Simulation summary

| crystal | space group | functional | modulus of rigidity (G) [GPa] | Young's modulus [GPa] |
|---|---|---|---|---|
| NaBa2Ag(BO3)2 | P21/c | r²SCAN | 22 | 57 |
| Lu2Cu6In3GaO12 | P-31m | r²SCAN+U | 41 | 112 |
| YNb3S6 | P6322, #182 | r²SCAN+rVV10 | 59 | 145 |
| ZnBeSi2N4 | Pc, #7 | r²SCAN | 150 | 368 |
| SrAc2O4 | I-42d, #122 | r²SCAN | 31 | 85 |
| GaAl3N4 | P3m1, #156 | r²SCAN+rVV10 | 127 | 316 |
| Li2WSiN4 | I-4, #82 | r²SCAN | 65 | 159 |
| BiCuSn3Se5 | P3m1 | r²SCAN | 25 | 64 |
| TiWC2 | P63/mmc, #194 | PBEsol | 233 | 569 |
| ScIrSeS2 | Pnma, #62 | r²SCAN | 64 | 161 |
| MoReN | P63mc, #186 | PBEsol | 210 | 534 |
| Ba5Bi6O18 | C2/m | r²SCAN | 68 | 172 |
| LiMgAsS4 | I-4, #82 | r²SCAN | 11 | 29 |
| Cd2AsI | I-42d, #122 | r²SCAN+rVV10 | 10 | 27 |
| KMoO3 | Pm-3m, #221 | r²SCAN | 130 | 324 |
| B2O3NH3 | R3, #146 | r²SCAN | 26 | 69 |
| ZnPt3O7 | Pmn21, #31 | r²SCAN+U | 60 | 161 |
| Cs2NiGeO4 | Pca21 | r²SCAN+U | 22 | 60 |
| FeCo2Ni3Pt3 | C2 | r²SCAN | 84 | 224 |
| BeSi2O5 | P2/c, #13 | r²SCAN | 59 | 142 |
| CsGe8H | P21/m | r²SCAN | 37 | 90 |
| K2SrHgSbAs | Pmc21, #26 | r²SCAN | 15 | 36 |
| Hf4SnGe3Te4 | P-42m | r²SCAN | 34 | 78 |
| ScWO4 | C2/m, #12 | r²SCAN | 96 | 250 |